Calculated properties

With r2SCAN+rVV10, we obtain for KBa2AcS4 (P2/m) a potassium 3p occupation number per atom of 6.0, a centroid of the occupied K 3p PDOS (E_VBM = 0) of -12.24 eV, a barium 5p occupation number per atom of 6.0, a centroid of the occupied Ba 5p PDOS (E_VBM = 0) of -11.88 eV, an actinium 6d occupation number per atom of 1.8 and an actinium 5f occupation number per atom of 0.5.
Calculations on Y4SnSb3 (Pm-3m) with r2SCAN+rVV10 yield an ε_2 at 3 eV excluding the intraband (Drude) term of 10 and an ε_2 at 5 eV excluding the intraband (Drude) term of 9.1.
Calculations on Mg3IrGa (Pmmn) with r²SCAN yield a zz component of the Ga electric-field-gradient tensor in its principal axis system of -11.4 ×10²¹ V/m², a Ga quadrupolar asymmetry parameter η_Q of 0.73, an absolute value of the nuclear quadrupole coupling constant of gallium of 47.1 MHz and a maximum gallium nuclear quadrupole resonance (NQR) frequency of 25.6 MHz.
With r²SCAN, we obtain for ZrTiC (C2/m) a ρλ figure of merit along the worst transport axis of 24.8 ×10⁻¹⁶ Ω m².
Calculations on Sc2MgPt2 (P4/mbm) with r²SCAN yield a bulk modulus K of 114 GPa.
Calculations on Li3UN3 (Pm-3m) with r²SCAN yield an average volume per atom of 11.8 Å³ per atom.
With r²SCAN, we obtain for Ti3BiH (Pm-3m) a formation energy per atom of -0.30 eV atom⁻¹.
Calculations on HgFeCl14 (C2) with r2SCAN+rVV10 yield an average Hg Bader charge of 0.92 e, an average Fe Bader charge of 1.50 e and an average Cl Bader charge of -0.17 e.
Calculations on FrCuAlF6 (Imma) with r²SCAN yield a zz component of the Fr electric-field-gradient tensor in its principal axis system of 9.77 ×10²¹ V/m², a Fr quadrupolar asymmetry parameter η_Q of 0.01, a zz component of the Cu electric-field-gradient tensor in its principal axis system of 28.7 ×10²¹ V/m², a Cu quadrupolar asymmetry parameter η_Q of 0.01, an absolute value of the nuclear quadrupole coupling constant of copper of 153 MHz and a maximum copper nuclear quadrupole resonance (NQR) frequency of 76.4 MHz.
With r²SCAN, we obtain for Rh3Al (I4/mmm) a volume-specific absorption cross-section σ_abs/V of a small sphere in H₂O (400–700 nm) of 9.8 μm²/μm³ and a volume-specific absorption cross-section σ_abs/V of a small sphere in H₂O (700–1350 nm) of 2.7 μm²/μm³.
With r²SCAN, we obtain for NaSCN·2H2O (C2/c) a r2SCAN-calculated gap in the absence of spin-orbit effects of 4.60 eV.
Calculations on LaRh3SnB (Cmcm) with r²SCAN yield a free-carrier plasma frequency of 2.45 eV, an RMS Fermi velocity of 3.48 ×10⁵ m/s, a figure of merit ρ_0λ of 30.2 ×10⁻¹⁶ Ω m², a lowest free-carrier plasma energy of 1.90 eV, a maximum Drude plasma frequency of 2.75 eV and a ρλ product along the best axis of 25.8 ×10⁻¹⁶ Ω m².
Calculations on Co14RhIr (P4/mmm) with r²SCAN yield an absolute local spin moment on Rh including SOC of 0.90 μ_B, an absolute local spin moment on Ir including SOC of 0.78 μ_B and a net spin magnetisation including spin-orbit coupling of 28.15 μB per formula unit.
With r²SCAN, we obtain for olivine Fe2GeS4 a pressure coefficient of the band gap dE_g/dP of -28.4 meV/GPa, a calculated band gap volume deformation potential of 1.94 eV, a calculated volume deformation potential of the minimum direct band gap of 1.55 eV, a volume scaling exponent of the magnetic moment of 0.22 and a K of 68.4 GPa.
With r²SCAN, we obtain for MgNi5B2 (Immm) a free-carrier plasma frequency of 4.38 eV, an RMS Fermi velocity of 4.11 ×10⁵ m/s, a figure of merit ρ_0λ of 12.0 ×10⁻¹⁶ Ω m², a lowest free-carrier plasma energy of 3.54 eV, a maximum Drude plasma frequency of 5.20 eV and a ρλ product along the best axis of 9.42 ×10⁻¹⁶ Ω m².
Calculations on MnFeCoSi (F-43m) with r²SCAN yield an average volume per atom of 10.8 Å³ per atom.
With r²SCAN, we obtain for Li3Pt2P (I41/amd) an avg. Im ε_inter for λ from 800 to 2500 nm of 29.
Calculations on PaSiO4F (C2/m) with r2SCAN+SOC yield a hole-band spin splitting of 0.00 meV, a spin-splitting parameter α of the valence band of 0.00 eV Å, a spin splitting of the conduction band of 0.00 meV and a spin-splitting parameter α of the conduction band of 0.00 eV Å.
Calculations on ZrNi6Al (P4/mmm) with r²SCAN yield an ε_2 at 3 eV excluding the intraband (Drude) term of 16 and an ε_2 at 5 eV excluding the intraband (Drude) term of 8.5.
With r²SCAN, we obtain for Sr2Rh3Ge2 (Pmma) a bare Drude plasma energy of 2.49 eV, a smallest principal Drude plasma energy ħω_p of 2.22 eV, an energy of the lowest-lying plasmon of 12.35 eV, a −ε_1/ε_2 at 633 nm of 0.07, a solar energy absorption of an opaque layer of 46 % and a luminous transmittance T_lum for a 10 nm thin film of 29 %.
Calculations on Hf5Rh4Zn (P4/mmm) with r²SCAN yield an ε_2 at 0.5 eV excluding the intraband (Drude) term of 66, an ε_2 at 0.75 eV excluding the intraband (Drude) term of 38, an ε_2 at 1 eV excluding the intraband (Drude) term of 25, an ε_2 at 1.25 eV excluding the intraband (Drude) term of 23, an ε_2 at 1.5 eV excluding the intraband (Drude) term of 22 and an ε_2 at 2 eV excluding the intraband (Drude) term of 14.
Calculations on Cd3ZnTe4 (I-42m) with r2SCAN+rVV10 yield an energy separation between the two highest valence bands of 0.00 eV.
With r2SCAN+SOC, we obtain for monazite-type SrSeO4 a hole-band spin splitting of 0.00 meV, a spin-splitting parameter α of the valence band of 0.00 eV Å, a spin splitting of the conduction band of 0.00 meV and a spin-splitting parameter α of the conduction band of 0.00 eV Å.
With r²SCAN, we obtain for LaPtGa4 (Cmcm) a volume-specific absorption cross-section σ_abs/V of a small sphere in H₂O (400–700 nm) of 14 μm²/μm³ and a volume-specific absorption cross-section σ_abs/V of a small sphere in H₂O (700–1350 nm) of 4.0 μm²/μm³.
Calculations on SrLa5Mg6 (Immm) with r²SCAN yield an average volume per atom of 32.3 Å³ per atom.
With r²SCAN, we obtain for TiPd4Sn (C2/m) a titanium 3d occupation number per atom of 2.7, a centre of gravity of the occupied Ti 3d states with respect to the Fermi energy of -2.35 eV, a palladium 4d occupation number per atom of 9.3, a centre of gravity of the occupied Pd 4d states with respect to the Fermi energy of -3.21 eV, a tin 5s occupation number per atom of 1.4 and a centre of gravity of the occupied Sn 5s states with respect to the Fermi energy of -8.13 eV.
With r2SCAN+rVV10, we obtain for Rb3HCl2 (P-3m1) an electron effective mass of 0.49 mₑ.
Calculations on Ca3MgSe4 (P4/mmm) with r2SCAN+rVV10 yield a selenium 4p occupation number per atom of 5.4 and a centroid of the occupied Se 4p PDOS (E_VBM = 0) of -1.68 eV.
Calculations on CoUS3 (Pnma) with r²SCAN yield a bulk modulus K of 84 GPa.
Calculations on Pd2MnIn (Fm-3m) with r²SCAN yield an ε_2 at 3 eV excluding the intraband (Drude) term of 8.2 and an ε_2 at 5 eV excluding the intraband (Drude) term of 6.7.
With r2SCAN+rVV10, we obtain for RbLiPbBr4 (P21/m) an electron effective mass of 1.50 mₑ.
Calculations on MgPdPt (Pm) with r²SCAN yield an ε_2 at 3 eV excluding the intraband (Drude) term of 9.9 and an ε_2 at 5 eV excluding the intraband (Drude) term of 5.0.